Crystal & Symmetry & System & Theory & Net spin moment of the cell [μB] & Largest spin moment on one atom [μB] \\
\hline
Ba2LaTaO6 & R-3 & Fe substituting for Ta, 1 in 4 & r2SCAN & 3 & 2.612 \\